DFT results

Q: What does r2SCAN+rVV10 give for CF3 adsorbed on the hydroxylated monoclinic HfO2 (-111) surface (2.3 terminal OH/nm² and 2.3 bridging OH/nm²) (intact molecule, surface coverage 0.76 nm^-2) (remark: a bond of the surface opens)?
A: The shortest F_ads–Hf_surf bond distance is 2.35 Å, the shortest C_ads–O_surf bond distance is 1.26 Å, the shortest H-bond distance r(H···F), surface O-H donor is 2.18 Å and the largest Δd(C-F) on adsorption is 0.141 Å.